Computed values

Within rev-vdW-DF2//r2SCAN+rVV10, the removal of one surface atom as AlF3(g) on bare Al(111) following fluorine adsorption, 7.3 × 10¹⁴ cm⁻² F added (0.83 nm² supercell) (remark: not checked against measurements; a rebuilt layer, which a real surface needn't reach; an upper bound) is found to have an energy of removal at the most favourable site found, using surface ligands where any are needed of 1.97 eV.
Within DFT-PBEsol, the band of the antisymmetric Si-H stretch of SiH2 bonded to C and Ge (one mode per cell) at the reacting site after the step SiH3CH3(g) → SiH2CH3* + H* (at neighbouring atoms of two dimers in one row (bare Ge and bare Ge)) on clean (2 × 1) Si(001) surface (2.4 nm² surface cell) (remark: the product may have lower forms) is found to have a harmonic frequency ω of 2150 cm⁻¹.
A Zn atom (bonded to 5 O; 3.29 Å from the defect) at interstitial H (charge +1; as a hydroxyl; nearest metals Zn at 2.5 Å, Zn at 2.6 Å, In at 2.6 Å, In at 2.6 Å and Zn at 2.8 Å) in amorphous In-Zn-O with In:Zn = 1:2 was studied in DFT-r2SCAN (remark: such values missed their lab check; a learned potential made the glass), where its nuclear quadrupole coupling constant C_Q of ⁶⁷Zn equals -17.6 MHz and its quadrupole asymmetry parameter η equals 0.17.
Within PBE0-D3(BJ)/SMD//B3LYP-D4, the aqueous cleavage of the Sb-O bond of Sb(OH)2-OSb(OH)2 (a cluster model of the native oxide of a III-V compound of Sb) by OH⁻ (3 extra explicit H2O, [etchant] = 1 M, associative pathway) (remark: this method missed its lab check) is found to have a ΔGRC relative to isolated reactants (T = 25 °C) of 0.0 kJ/mol, a ΔG_TS1 referenced to the separate reactants (Sb–O bond making and H transfer, T = 25 °C) of 21.5 kJ/mol, a ΔG(separated reactants → intermediate adduct) at 25 °C of 8.4 kJ/mol, a Gibbs energy of the second transition state relative to the separated reactants (Sb-O forms and Sb-O breaks, 25 °C) of 22.2 kJ/mol and a ΔGPC relative to isolated reactants (T = 25 °C) of 12.7 kJ/mol.
Within rev-vdW-DF2, the Rh(CH₂CHCH₂)(CO)₂* + O* → Rh(CH₂CHCH₂)(CO)* + CO₂* step on the (211) surface of Rh (remark: this method puts whole depositions too far uphill) is found to have a reaction energy for separately adsorbed reactants and products of 0.23 eV.
The reaction NMe3 → C3H8N* + H* (by C-H scission; NMe3 = trimethylamine) on bare Mo(110) (1.12 nm² cell) was studied in rev-vdW-DF2//r2SCAN+rVV10 (remark: r2SCAN+rVV10 missed its lab check on barriers), where its transition-state energy relative to the adsorbed state equals 0.58 eV and its transition-state energy referenced to the reactants at infinite separation equals -0.59 eV.
Within LAK on r2SCAN geometries, an O atom (bonded to 2 Ga and 1 Zn; 2.48 Å from the defect) at interstitial H (charge -1; as a hydroxyl; nearest metals Ga at 2.3 Å, In at 2.4 Å, In at 2.4 Å, Zn at 2.5 Å and Ga at 2.5 Å) in amorphous In-Ga-Zn oxide (In:Ga:Zn = 2:2:1) (remark: such values missed their lab check; a learned potential made the glass; it may ionize in a larger cell; metals trap two of the electrons, and in HSE06 such forms are almost never as stable as charge +1) is found to have a nuclear quadrupole coupling constant C_Q of ¹⁷O of 5.17 MHz.
antipolar orthorhombic (Pbca) ZrO2 with Y on 12.5% of the cation sites and compensating vacancies on 3.12% of the O sites, with the dopants filling adjacent cation planes in turn, normal to the polar phase's a axis (supercell of Zr₂₈Y₄O₆₂, σij = 0 for all components) was studied in r2SCAN+rVV10 (remark: not checked against measurements; the polar phase is strongly distorted), where its ΔE vs. Pca2_1 equals -4.4 meV per formula unit.
Within rev-vdW-DF2, the transfer of one fluorine atom from adsorbed Al(CH₃CH(CH₂)CH₃)F₂ to the Al/Ir-terminated IrAl(110) surface leaving adsorbed Al(CH₃CH(CH₂)CH₃)F is found to have an Al-F bond length in the transition state (breaking bond) of 3.09 Å, an absolute value of the transition-state imaginary frequency, frozen slab of 64 cm⁻¹, a total net Bader charge of the adsorbed species in the TS geometry of -0.37 e and a zero-point vibrational energy correction to the forward reaction barrier of -0.01 eV.
interstitial O in amorphous In-Ga-O with an In/Ga atomic ratio of 1/1 (at a site where it rests at charge 0 as a peroxide ion, with O bonded to In at 2.24 Å, In at 2.39 Å, In at 2.63 Å, and O bonded to In at 2.13 Å, In at 2.17 Å, Ga at 2.34 Å, Fermi level at the conduction band minimum, against ½O2) was studied in HSE06 (relaxed in HSE06) (remark: a learned potential made the glass; not checked against measurements, and a related check on crystals missed; one site in one model; a lower form of another sort isn't counted), where its charged-state formation energy (q = -1) equals 0.39 eV.
La_Al at the 180° domain wall parallel to (21-30) in hexagonal wurtzite AlN (array of kinks spaced 2.5 cells apart on an IDB*, wall moves as the kinks move, defect of charge 0, wall area 82 Å²/defect) was studied in LDA on r2SCAN+rVV10 geometries (remark: not checked against measurements; a deeper place may be missing), where its defect–wall interaction energy, with attraction counted as positive equals 0.067 eV.
An ordered monolayer of the thiol C18H38S (R-SH → RS* + H*, R = octadecyl, H* on a surface anion) on clean GaN(10-10) surface (coverage 2.43 molecules nm⁻², 2 per surface cell) was studied in optB88-vdW on rev-vdW-DF2 geometries (remark: this kind of calculation missed its lab check; such changes were mostly too negative), where its coating-induced vacuum level shift without band bending equals -0.78 eV.